Calculations on an S atom (bonded to 3 Mo at 2.36 to 2.37 Å; 3.2 Å from the defect's centre; 1.5 Å into the monolayer MoS2 from the other interface) at an S vacancy (charge -1; spin moment 1 μB; 1.6 Å into the monolayer MoS2 from the interface) in a stack of a-Al₂O₃ on monolayer MoS₂ with HSE06 on HSE06+D3(BJ) geometries (remark: one small model of the interface) yield a ground-state IAO charge of S of -0.19 e.

Calculations on the reaction OH* + N2H4 → NHNH2* + H2O (surface group's replacement) on hydroxylated anatase TiO₂(001) with 4.7 terminal OH/nm² (1.28 nm² cell) with transition-state theory on HSE06-D3(BJ)//r2SCAN+rVV10 (remark: not checked against measurements; a barrierless path may exist; the products lie above the transition state) yield a log10 of the surface reaction rate constant in s⁻¹, starting from the adsorbed state, at 300 °C of 7.5 and a log10 of the surface reaction rate constant in s⁻¹, starting from the adsorbed state, at 400 °C of 8.3.

With DFT-r2SCAN, we obtain for a Ga atom (bonded to 4 O; 3.90 Å from the defect) at interstitial H (charge -1; as a hydroxyl; nearest metals Zn at 2.3 Å, Zn at 2.4 Å, Zn at 2.6 Å, Zn at 2.7 Å and Ga at 3.0 Å) in amorphous Ga-Zn-O with Ga:Zn = 1:2 (remark: not checked against measurements; a learned potential made the glass; metals trap two of the electrons, and in HSE06 such forms are almost never as stable as charge +1; includes a lasting rearrangement of the glass; without the cell's charged background, about 0.2 eV higher per unit of positive charge; with the core hole its sign may differ) a Ga 1s XPS binding energy shift (initial-state approximation) referenced to the mean of all Ga sites in the defect-free film of 0.18 eV and a ΔEB(Ga 1s, initial state) with respect to the same site in the defect-free cell of 0.14 eV.

Calculations on the reaction RuCp2* → Ru(cyclo[CCHCHCHCH])(Cp)* + H* on Ru(10-15) precovered with 8.9 NH per nm² (1.69 nm² cell) with r2SCAN+rVV10//rev-vdW-DF2 (remark: the same calculation in rev-vdW-DF2 missed its lab check on clean surfaces' barriers) yield a forward barrier Ea,fwd, referenced to the adsorbed reactant of 0.66 eV.